Calculated properties

Task: estimate the r²SCAN+rVV10 result for iPrNH2 adsorbed on bare Cu(111) (coverage 1.14 per nm², intact).
Answer: minimum N-Cu distance between adsorbate N and surface Cu 2.08 Å and largest-magnitude change in C-N bond length on adsorption (signed) 0.023 Å